Calculated properties

crystal, space group, system, method, remark, result
Ba2Cu2O5, Pna21, "(100) surface, ending in O (out of BaO) over Cu, Ba (out of BaO) and O", DFT (r2SCAN), -, outward relaxation of surface O atoms relative to the slab center -0.70 angstrom
(100)-oriented KNa2CuO2 surface, I4mm, "KNa2CuO2-terminated, with KNa2CuO2 beneath, from the bulk band edges", hybrid DFT (HSE06), -, valence band maximum below the vacuum level 3.90 eV
PtAlSi, F-43m, "(100) surface, ending in half a plane of Pt over AlSi", DFT (r2SCAN), -, work function 4.71 eV
Mg2InSbN4, Pmn21, Sb vacancy, hybrid DFT (HSE06), further charges may be stable, trap level Et − Ev (3+/2+) 1.05 eV; trap depth Ec − Et (3+/2+) 1.20 eV; trap level Et − Ev (2+/+) 1.30 eV; trap depth Ec − Et (2+/+) 0.94 eV; trap level Et − Ev (+/0) 2.21 eV; trap depth Ec − Et (+/0) 0.03 eV